Simulation summary

compound  symmetry  system  method  result  expt.
VCl2  Pnnm  -  r2SCAN+rVV10  crystallographic density D_x 3.29 g/cm³; formation energy with respect to competing phases 23 meV/atom; cohesive energy 4.27 eV/atom  VCl2 (P-3m1): density 3.09 g/cm³ (293 K), cohesive energy 3.98 eV per atom (heats of formation)
Rb2CuInI6  R3  -  r2SCAN+rVV10  crystallographic density D_x 4.65 g/cm³; formation energy with respect to competing phases 48 meV/atom; cohesive energy 2.64 eV/atom  -
ZnAg4Tm  Cmc21, #36  -  DFT (PBEsol)  crystallographic density D_x 10.38 g/cm³; electronic DOS g(E_F) 0.46 per eV per atom  -
TaHf3C4  Pm-3m, #221  -  r2SCAN meta-GGA  crystallographic density D_x 13.13 g/cm³; cohesive energy 8.19 eV/atom; electronic DOS g(E_F) 0.18 per eV per atom  -
Tc2MnNiO6  R3, #146  -  r2SCAN+U  crystallographic density D_x 6.17 g/cm³; formation energy with respect to competing phases 13 meV/atom  -
ZnAu3  Imma, #74  -  r2SCAN meta-GGA  crystallographic density D_x 16.34 g/cm³; formation energy with respect to competing phases 27 meV/atom; cohesive energy 3.06 eV/atom; electronic DOS g(E_F) 0.30 per eV per atom  -
Zr2BeSiS  P-6m2  -  r2SCAN meta-GGA  crystallographic density D_x 5.17 g/cm³; formation energy with respect to competing phases 31 meV/atom; cohesive energy 5.74 eV/atom; electronic DOS g(E_F) 0.19 per eV per atom  -
VYI6  R3, #146  -  r2SCAN+rVV10  crystallographic density D_x 4.87 g/cm³; formation energy with respect to competing phases 22 meV/atom; cohesive energy 3.39 eV/atom  -
Fe4SiP3  Pm, #6  -  r2SCAN meta-GGA  crystallographic density D_x 6.27 g/cm³; formation energy with respect to competing phases 27 meV/atom; cohesive energy 4.56 eV/atom; electronic DOS g(E_F) 0.38 per eV per atom  -
CoO2H  R3m, #160  -  r2SCAN meta-GGA  crystallographic density D_x 4.97 g/cm³; formation energy with respect to competing phases -26 meV/atom; cohesive energy 4.43 eV/atom  CoO2H (R-3m): density 4.6 g/cm³
Ru3CaGe2  P6/mmm, #191  no spin  r2SCAN meta-GGA  crystallographic density D_x 7.95 g/cm³; cohesive energy 5.04 eV/atom; electronic DOS g(E_F) 1.162 per eV per atom  -
MnZnS2  P3m1, #156  -  r2SCAN meta-GGA  crystallographic density D_x 3.73 g/cm³; formation energy with respect to competing phases 15 meV/atom; cohesive energy 3.69 eV/atom  -